compound; space group; system; theory; remark; result
Cu2Co; P-6m2; (11-20) slab, 6.2 Å thick; PBEsol; -; vacuum work function 4.56 eV
Sn7C; P-4m2; -; vdW-DF-C09; -; near-Fermi-level density of states (DOS, window half-width ≈ 0.4 eV) 0.269 states/eV per atom
NiCoCe2N; P4/mmm; -; PBEsol; -; theoretical electronic band gap 0.00 eV
gamma-palladium(II) chloride; P2_1/c; free-standing 2D crystal, 1L; rVV10; -; hole conductivity effective mass (directional harmonic mean) 1.422 m_0
TiSiO4 (titanium orthosilicate); P6_3mc; -; LDA; doubtful: it includes the strain energy of another functional's geometry; E_f -3.19 eV per atom
Cu4Pt3Fe; P-1; -; r²SCAN+rVV10; -; theoretical electronic band gap 0.00 eV
Al2Nb2Ti3; R-3m; (0001) slab, 20.0 Å thick; PBEsol; -; surface energy γ 2.65 J/m²
Zn4CdSe4Te; R3m; (11-20) slab, 4.1 Å thick; r²SCAN+SOC; doubtful: it includes the strain energy of another functional's geometry; surface energy γ 0.24 J/m²
AgLaCa2F8; I4/mmm; Y replacing Ca (YCa), site fraction 1/4; AM05; doubtful: it includes the strain energy of another functional's geometry; substitution energy E_sub 0.98 eV
Zr3GeO8; I-42m; -; optB88-vdW; -; "theoretical largest energy gap near the Fermi level 4.116 eV; theoretical energy gap between occupied and unoccupied states 4.116 eV"
Sc6RuCo; I4/mmm; neutral Co vacancy, 32-atom cell; HISS; -; "near-Fermi-level density of states (DOS, window half-width ≈ 0.4 eV) 0.495 states/eV per atom; DOS spin polarization near EF 53.95 %; maximum local spin moment 1.644 μB"
Ga4NPAs2; Pmm2; Si substituting for P, 1 in 4; r2SCAN; -; substitution energy E_sub 1.77 eV
MoBaF6; R-3m; (11-20) slab, 7.5 Å thick; r²SCAN+D3(BJ)-ATM; -; surface energy γ 0.19 J/m²
Sc6Ag5Sn; -; (001) film, about 7 Å thick ({110} on the underlying cubic axes), with Mg for the outermost Ag; WC; -; theoretical electronic band gap 0.00 eV
FeNa2Br4; Cmmm; -; r2SCAN; -; E_f -1.43 eV per atom
Ir4BiSb3Se4; R3; -; PET-MAD-S 1.6 (machine-learned potential); -; E_f -0.48 eV per atom
TaRuCoAl; F-43m; Si substituting for Al, 1 in 8; r2SCAN; -; "unit-cell edge length a 6.054 Å; ⟨d⟩ from the doped site to its 8 NNs 2.595 Å; change in average atomic volume -0.317 %"
InBi; P4/nmm; Pt substituting for In, 1 in 16; PBEsol; -; "unit-cell edge length a 4.925 Å; c-axis length 4.771 Å; ⟨d⟩ from the doped site to its 12 NNs 3.438 Å; change in average atomic volume -1.212 %"
Cd7MgSSe7; P3m1; Ga replacing Cd (GaCd) (site 6 of 7), site fraction 1/21; PBEsol; -; substitution energy E_sub 0.75 eV
Mo3S2Se4; Cm; free-standing 2D crystal, number of layers: 2; HSE06+D3(BJ); -; "theoretical lowest direct bandgap 1.609 eV; hole conductivity effective mass (directional harmonic mean) 1.096 m_0"
NaIrS2; P-3m1; -; vdW-DF3-opt2; -; conduction-band effective mass 0.37 m_0
Y4N2SSe2; C2/m; -; GLLB-SC; -; hole conductivity effective mass (directional harmonic mean) 0.980 m_0
Nb5AsTe2; Pm; large pair separation; vdW-DF; doubtful: it includes the strain energy of another functional's geometry; pair interaction energy (negative = attractive) -1.284 eV
SnCd4S4Se; R3m; (11-20) slab, 5.8 Å thick; PBEsol; doubtful: the cell's symmetry or starting geometry may have kept it from a lower structure; surface energy γ 0.66 J/m²
GaNiFe2; I4/mmm; (100) slab, 5.2 Å thick; BEEF-vdW; -; "near-Fermi-level density of states (DOS, window half-width ≈ 0.2 eV) 0.976 states/eV per atom; DOS spin polarization near EF -66.52 %; maximum local spin moment 2.639 μB"
Cu3As2O8; P-1; Mo replacing As (MoAs), site fraction 1/4; r2SCAN; "not the ground state; doubtful: two programs disagree under PBEsol"; total spin moment ms of the cell 5 μB
AlNb2Zr; P4/mmm; neutral interstitial Nb (Nb(i)), 32-atom simulation cell; r2SCAN; -; near-Fermi-level density of states (DOS, window half-width ≈ 0.4 eV) 0.747 states/eV per atom
Zn12SiGe5O24; P1; -; PBEsol; -; E_f -1.68 eV per atom
Al4GaSb3Se3; Pmm2; -; HSE12s; doubtful: it includes the strain energy of another functional's geometry; ΔH_mix relative to Al5Sb3Se3 (Pmm2) and Ga5Sb3Se3 (Pmm2) -21.93 meV per atom
SnRhY2; P2_1/m; -; PBEsol; -; Debye temperature from elastic constants 238.2 K
CuAgLa2; Pmc2_1; (110) slab, 11.0 Å thick; BEEF-vdW; -; near-Fermi-level density of states (DOS, window half-width ≈ 0.2 eV) 1.170 states/eV per atom
Ru2LaGeP; I4mm; -; rev-vdW-DF2; -; near-Fermi-level density of states (DOS, window half-width ≈ 0.4 eV) 0.413 states/eV per atom